Calculated properties

crystal & system & method & remark & result \\
\hline
CH₃CH(CH₃)NH₂* on Rh(111) & - & optB88-vdW//rev-vdW-DF2 & the same calculation in rev-vdW-DF2 missed its lab check & adsorption energy E_ads (negative = bound) -1.49 eV; ΔE_form with CH₄, NH₃ and H₂ gases as the energy reference 0.59 eV \\
SiI4 adsorbed on fluorinated monoclinic HfO2(-111), with 18.3 F per nm² & coverage 0.76 per nm², intact & r²SCAN+rVV10 & not checked against measurements; the surface is metastable, as it has a lower form & adsorption energy (negative if bound) -0.60 eV \\
CoCp(CO)2 adsorbed on Ru(0001), with a quarter layer of O in hcp hollows (2×2) & intact molecule, surface coverage 0.99 nm^-2 & r²SCAN+rVV10 & not checked against measurements & adsorption energy (negative if bound) -3.42 eV \\
MoCl₅ on hydroxylated α-quartz SiO₂(0001) with 9.7 geminal (Q2) silanols per nm² & intact molecule, surface coverage 0.70 nm^-2 & ωB97M-V//r²SCAN+rVV10 & the same calculation in r2SCAN+rVV10 missed its lab check & adsorption energy (negative if bound) -0.88 eV \\
surface-bound SiCl₃I on silicon-terminated NbSi₂(101̄2) & - & RPBE//rev-vdW-DF2 & the same calculation in rev-vdW-DF2 missed its lab check & adsorption energy E_ads (negative = bound) 0.27 eV; formation energy relative to HCl(g), SiH₄(g), HI(g) and H₂(g) -2.34 eV \\
CH₃C(CH₃)O* on Cu(111) & - & optB88-vdW//rev-vdW-DF2 & the same calculation in rev-vdW-DF2 missed its lab check & adsorption energy E_ads (negative = bound) -0.52 eV; ΔE_form with CH₄, H₂O and H₂ gases as the energy reference 2.30 eV \\
iPrOH adsorbed on TiN(111), with a full layer of O in the places of the next N & intact molecule, surface coverage 1.08 nm^-2 & vdW-DF2 & not checked against measurements; an idealized termination; a bond of the surface opens & adsorption energy (negative if bound) -1.16 eV \\
Hdmap adsorbed on Ni/Si-terminated NiSi(111) & Hdmap: 1-dimethylamino-2-propanol & r²SCAN+rVV10//rev-vdW-DF2 & the same calculation in rev-vdW-DF2 missed its lab check & adsorption energy E_ads (negative = bound) -1.52 eV; formation energy relative to CH₄(g), H₂O(g), NH₃(g) and H₂(g) 3.56 eV \\
atomic F adsorbed on Al-terminated RuAl(100) precovered with 4.7 I per nm² & 1.07 nm² cell & r²SCAN+rVV10//rev-vdW-DF2 & the same calculation in rev-vdW-DF2 missed its lab check on clean surfaces & adsorption energy E_ads (negative = bound) -5.35 eV; ΔE_ads relative to the clean surface (positive = weaker adsorption) 0.37 eV \\
HBr/Ir(111), clean surface & intact molecule, surface coverage 0.98 nm^-2 & rev-vdW-DF2 & the same calculation in r2SCAN+rVV10 missed its lab check; at best metastable, as a reacted form is lower in r2SCAN+rVV10 & adsorption energy (negative if bound) -0.37 eV \\
EtSH adsorbed on Ge(100)-(2×1), with one Cl on each dimer atom & coverage 0.78 per nm², intact & RPBE-D3//r²SCAN+rVV10 & not checked against measurements & adsorption energy (negative if bound) -0.25 eV \\
HBr adsorbed on H-terminated Si(100)-(2×1) with one H per dimer atom & intact molecule, surface coverage 0.85 nm^-2 & r²SCAN+rVV10 & not checked against measurements & adsorption energy (negative if bound) -0.17 eV \\